Fe₂MnSiN₄ in C2
functional: PBE0
bandgap calculated with the PBE0 hybrid functional: 2.81 eV

Rb₂AuSn intermetallic in P4̄m2
functional: PBE0
bandgap calculated with the PBE0 hybrid functional: 1.72 eV

potassium cobalt oxide K₂CoO₃ in Cmcm
functional: PBE0
bandgap calculated with the PBE0 hybrid functional: 3.18 eV

lithium chromium fluoride Li₂CrF₆ in P4₂/mnm
functional: PBE0
bandgap calculated with the PBE0 hybrid functional: 3.88 eV

cubic perovskite CaCsH₃
functional: PBE0
bandgap calculated with the PBE0 hybrid functional: 5.02 eV

CoLi₂SiO₄ in I4̄2m
functional: PBE0
bandgap calculated with the PBE0 hybrid functional: 5.38 eV

Tb2O2S in P-3m1
functional: PBE0
remark: 4f levels left out
bandgap calculated with the PBE0 hybrid functional: 4.77 eV

calcium manganese oxide CaMnO₂ in R3̄m
functional: PBE0
bandgap calculated with the PBE0 hybrid functional: 4.64 eV